DFT-PBEsol gives the (11-20) facet of Ge3C in P3m1, no. 156 (7.2 Å film) a surface energy of 0.55 J/m2. DFT-PBE gives the (110) facet of Ti2CN in P4/mmm, no. 123 (8.5 Å film) a surface energy of 1.42 J/m2. PET-OMat-S (machine-learned potential) predicts that the (110) surface of HfTiN in Pmn21 (8.0 Å film) has a surface energy of 2.11 J/m2. DFT (r2SCAN) predicts that the (11-20) facet of w-InN (10.7 Å film) has a surface energy of 1.53 J/m2.